[r²SCAN] Lu(SeO3)F (P21/m) (remark: elastically unstable): stiffness matrix element C46 = -16.3 GPa
[r²SCAN] Nb2RhPt6 (C2/m): stiffness matrix element C46 = 6.4 GPa
[r2SCAN+rVV10] Ba2SnP2 (P21/c): stiffness matrix element C46 = -7.6 GPa
[r²SCAN] Ca2Ni4IrGe3 (P-4m2): stiffness matrix element C11 = 170 GPa, stiffness matrix element C12 = 68.7 GPa, stiffness matrix element C13 = 113 GPa, stiffness matrix element C33 = 173 GPa, stiffness matrix element C44 = 45.6 GPa, stiffness matrix element C66 = 30.7 GPa